1. Bi1 Ge1 Te3 (R-3, #148): r²SCAN+D4 cell volume per atom 34.4 Å³ per atom
2. Sb1 Sc2 Se1(001) surface (Pmmn, #59): r²SCAN electron work function 3.65 eV
3. AgZnGaTe3 (Cm): ensemble Monte Carlo (on r²SCAN's valleys corrected by HSE06) electron velocity roll-off from the peak field Ep to 2E_p 11 %, peak electron drift velocity 1.07 10⁷ cm/s, electric field to reach 90% of the maximum electron drift velocity 6.8 kV/cm, electron mobility parallel to the electric field (Monte Carlo) 2300 cm²/Vs, ensemble-averaged electron energy at a field strength of 20 kV/cm 0.229 eV, average electron velocity over the first 50 nm at 20 kV/cm 1.71 10⁷ cm/s
4. Al2 Se6 Zn3 (R3, #146): r²SCAN phonon thermal conductivity κph in the direction where it is highest, from the Boltzmann equation with r2SCAN at room temperature 7.04 W m⁻¹ K⁻¹
5. La1 Rh1 Si1 (P2_13, #198): anisotropic Eliashberg theory in r²SCAN Tc within anisotropic Migdal-Eliashberg theory at the r2SCAN level 0.0 K [measured: superconducting temperature = 4.35 K (cubic)]
6. Ac3 Au1 Pt8 (R3m, #160): r²SCAN compression modulus 139 GPa
7. Au1 S2 Sc1 (R-3m, #166): AMSET without the carriers' screening of phonons (r²SCAN's bands fitted to HSE06's, with spin-orbit coupling) AMSET electron drift mobility at T = 900 K 8 cm²/Vs, maximum n-type power factor at 900 K (AMSET) 21.9 μW/(cm K²), thermoelectric power from AMSET for 10¹⁹ electrons/cm³ at 900 K -531 μV/K, ZT at optimal n-type doping (T = 900 K, assumed κL) 1.10, electron mobility μe at 900 K along the second-highest-mobility axis (AMSET) 9 cm²/Vs, electron POP scattering rate at 900 K (undoped crystal) 277.5 per ps
8. vanadyl difluoride (VOF2) (Cc, #9): Boltzmann equation in the hybrid HSE06 (remark: without scattering by spins) κL,max/κL,min at room temperature (HSE06, BTE) 1.14, lattice thermal conductivity along the least conductive direction at room temperature (BTE, HSE06) 6.44 W m⁻¹ K⁻¹, HSE06 lattice thermal conductivity κ_lat at room temperature, averaged over x, y and z 7 W m⁻¹ K⁻¹
9. Sc8ZrN6 (R-3): r²SCAN total magnetic moment per atom 0.00 μB per atom
10. CuAl2-type iron distannide(312) surface: r²SCAN electron work function 4.25 eV
11. InS (P63/mmc): rev-vdW-DF2 ΔEf -0.55 eV/atom [measured: InS (Pnnm): formation enthalpy = -33 kcal/mol, or -0.716 eV/atom (298 K)]
12. stannite silver zinc tin sulfide, temperature: 300, mass of: Ag, mass: 63.5: Boltzmann equation in r²SCAN, with Ag's mass set to 63.5 directionally averaged κL at room temperature from the r2SCAN phonon BTE with one element's mass altered 1.52 W m⁻¹ K⁻¹, largest eigenvalue of κ_lat (r2SCAN, phonon BTE, T = 300 K, one element's mass altered) 1.70 W m⁻¹ K⁻¹, minimum over directions of the lattice thermal conductivity κl at room temperature from r2SCAN Boltzmann transport with mass substitution on one element 1.16 W m⁻¹ K⁻¹, ratio of κph along the most conductive direction to that along the least conductive at room temperature with one element assigned a different mass (Boltzmann transport, r²SCAN meta-GGA) 1.47, mean phonon thermal conductivity of the isotopically pure crystal at room temperature from the Boltzmann transport equation in r2SCAN, with the mass of one element altered 1.53 W m⁻¹ K⁻¹, average frequency-normalised phonon broadening at room temperature from Boltzmann transport in r2SCAN with a modified mass for one element 5.20 %
13. Cu2 O5 Sr3 (Immm, #71): HSE highest Γ-point phonon frequency without LO–TO splitting (HSE06) 562 cm-1, HSE06 Raman efficiency of the most intense line above 50 cm⁻¹ 254.1 10⁻⁹ per cm and steradian, HSE06 differential Raman cross section per unit volume summed over all non-LO lines above 50 cm⁻¹ 436.5 10⁻⁹ per cm and steradian, integrated intensity of the strongest Raman mode normalized to the total spectral area, calculated with HSE06 58 %, position of the strongest Raman peak (HSE06) 522 cm-1
14. S1 Sc1 Te1 (Cmcm, #63): HSE calculated Eg 0.00 eV
15. Sr3IrO6 (P21/c): HSE06, on the structure from r²SCAN, of the electrons alone, at long wavelengths birefringence δ 0.048, refractive index (RI) 2.142
16. Be1 Cd1 Ge2 P4 (I-4, #82): r²SCAN+rVV10 crystal density 4.11 g/cc, decomposition energy (negative if stable) 42 meV/atom, energy of cohesion 3.65 eV/atom